Calculated properties

isolated slab with 6 metal-atom layers built from bulk ferroelectric Pca21 HfO₂ in the (111) orientation, P ∥ c, 1 × (OH⁻ at +P, H⁺ at −P), 2 La_Hf + 1 V_O per 45 Å² cell, dopants in the −P surface cation layer by r²SCAN+rVV10 (remark: not checked against measurements; includes a lasting rearrangement of the host) => mean effective coordination number of La 6.35, mean bond length of La 2.420 Å, mean Bader charge of La 2.16 e, shortest distance from La to La 3.66 Å, shortest distance from La to O vacancy 3.67 Å, mean change in the bond vectors far from the dopants 0.01 Å
a free-standing (111) film of 6 cation layers cut from polar orthorhombic (Pca21) Hf0.5Zr0.5O2, polar axis c, Hf and Zr in alternate planes, 1×2 cell, with 2 × (OH⁻ added on the positive face and H⁺ added on the negative face), doped with 2 La for Hf and 1 O vacancy per 91 Å² cell, dopants in the outermost cation layer at the polarization's negative face by r²SCAN+rVV10 (remark: not checked against measurements; includes a lasting rearrangement of the host) => mean effective coordination number of La 6.0, mean bond length of La 2.427 Å, mean Bader charge of La 2.19 e, shortest distance from La to La 7.22 Å, shortest distance from La to O vacancy 3.39 Å, mean change in the bond vectors far from the dopants 0.00 Å
6-cation-layer unsupported (101) slab of anatase TiO₂ (space group I41/amd), 2×1 cell, bare, 2 La on Ti sites and 1 O vacancy per 39 Å² cell, dopants in the outermost cation layer by r²SCAN+rVV10 (remark: not checked against measurements) => mean effective coordination number of La 5.65, mean bond length of La 2.454 Å, mean Bader charge of La 2.18 e, shortest distance from La to La 3.80 Å, shortest distance from La to O vacancy 0.39 Å, mean change in the bond vectors far from the dopants 0.02 Å